Calculated properties

We ran r²SCAN on an O atom (bonded to 2 In and 2 Zn at 1.91 to 2.49 Å) in reduced-density amorphous InGaZnO4 (ρ = 5.53 g cm⁻³) (defect-free quenched configuration #7) (remark: such values missed their lab check; a learned potential made the glass) and found that its quadrupole coupling C_Q of ¹⁷O is 2.98 MHz and its field-gradient asymmetry η is 0.31.